Ba2 N1 Nb2 O5 (P4/mmm) / PBEsol / net magnetic moment μ: 0.00 μB per atom
tantalum vanadium carbide Ta2VC3 (P-3m1) / r²SCAN / net magnetic moment μ: 0.00 μB per atom
iron titanium tin oxide FeTi4Sn3O16 (C2/m) / r²SCAN+U / net magnetic moment μ: 0.00 μB per atom
intermetallic Ni2TiSn (P4/mmm) / r²SCAN / net magnetic moment μ: 0.00 μB per atom
F30 Ge1 Hf1 Mg4 Sn4 (P-1) / r²SCAN / net magnetic moment μ: 0.00 μB per atom
As3 C8 Cu1 Mo6 Ti4 (Aem2) / r²SCAN / net magnetic moment μ: 0.00 μB per atom
lead manganese oxide Pb2Mn5O12 (C2/m) / r²SCAN+U+rVV10 / net magnetic moment μ: 0.00 μB per atom
lead ruthenium oxide Pb3Ru3O10 (I41/amd) / r²SCAN / net magnetic moment μ: 0.00 μB per atom
Zn3B7As2N7 (P3) / r²SCAN / net magnetic moment μ: 0.00 μB per atom
KB5C (P31) / r²SCAN+rVV10 / net magnetic moment μ: 0.00 μB per atom
Ti4GaC3Sb (R3m) / r²SCAN / net magnetic moment μ: 0.00 μB per atom
intermetallic Ti6Ru7Be (R-3) / r²SCAN / net magnetic moment μ: 0.00 μB per atom
intermetallic V3Ru2Au2 (I4/mmm) / r²SCAN / net magnetic moment μ: 0.00 μB per atom
Al2 Ge2 Mg2 O9 (P-3c1) / r²SCAN / net magnetic moment μ: 0.00 μB per atom
As9 Mg1 Mn1 Sb3 Sn6 Zn4 (P1) / r²SCAN+rVV10 (remark: the magnetic order is undecided) / net magnetic moment μ: 0.21 μB per atom
Ag23 Au1 F48 K1 Ni7 (P-1) / r²SCAN+U (remark: the magnetic order is undecided) / net magnetic moment μ: 0.09 μB per atom